Computed values

[r²SCAN] Os3Rb2O5Cl7 in No. 15: mean atomic volume = 21.2 A^3/atom
[r²SCAN] half-Heusler PdScSb(110) surface, PdScSb termination above PdScSb: mean of the two principal surface stresses (tension positive) = 1.1 N/m
[r²SCAN] SrPtAs in P63/mmc, (10-12) surface, ending in PtAs over 2 Sr: surface relaxation Δz of the outer As atoms (relative to the slab center, outward positive) = -0.10 Å, surface relaxation Δz of the outer Pt atoms (relative to the slab center, outward positive) = -0.27 Å
[HSE] C14H14N12O6Zn in No. 2, S(O) center, Wyckoff 2i, at 0.06 0.77 0.06 in direct coordinates: donor level (+1/0) above E_v = 0.35 eV, donor level (+1/0) below E_c = 3.79 eV
[r²SCAN] wurtzite AlN in P63mc, Ca on Al's site next to a vacancy of Al (remark: Ca_Al–v_Al(-4) may not be converged; Ca_Al–v_Al can rearrange into a lower defect; v_Al can rearrange into a lower defect): E_b for (Ca(Al)–v(Al))^-4 from Ca(Al)^-1 + v(Al)^-3 (positive if bound) = -0.69 eV
[r²SCAN with HSE06 band edges] thortveitite-type Sc2Si2O7, H(i) center: transition level (+1/−1) above E_v = 4.46 eV, transition level (+1/−1) below E_c = 1.93 eV
[r²SCAN] CsB9H14(100) surface in No. 2, H (out of CsH) termination above half a plane of H, half a plane of H, Cs (out of CsH) and B: surface relaxation Δz of the outer H atoms (relative to the slab center, outward positive) = 0.07 Å
[r²SCAN] Ir3ScB2(11-21) surface in No. 191, Ir termination above ScIr2B2: WF = 5.08 eV